Computed values

HSE06 run on CrB-type YSi, -1.5% biaxial strain in the (100) plane finished: density of states within about 0.2 eV of the Fermi level = 0.410 states/eV per atom, mean Fermi velocity = 5.510 10⁵ m/s, energy relative to the unstrained cell = 5.975 meV/atom, mean in-plane stress, positive in tension = -3.069 GPa